Computed values

substitutional phosphorus on an tungsten site in a-W₂N, avg. over sites by RPBE on r²SCAN geometries (remark: not checked against measurements; a learned potential made the glass; some hops differ from the host atom's; some hops end in hardly any well; only 2 sites gave a value; sites were chosen for an easy hop of the host's atom) => vacancy-assisted diffusion activation energy measured from the W self-diffusion value (difference of migration barriers, less the binding to the vacancy) -1.30 eV